DFT results

dititanium nitride (Ti2N) (P4_2/mnm), I trapped at a vacancy of Ti
functional: PBEsol on rescaled r2SCAN geometries
remark: not checked against measurements; the lowest interstitial has a host atom off its site, which may take a high barrier to reach; in the undisturbed crystal it would dissolve less, bind to vacancies more strongly and perhaps move faster; the small cell strains the interstitial, raising its energy
log10 of the vacancies per host atom needed to trap half of the I (100 °C): -75.8
log10 of the vacancies per host atom needed to trap half of the I (400 °C): -42.2
log10 of the vacancies per host atom needed to trap half of the I (800 °C): -26.7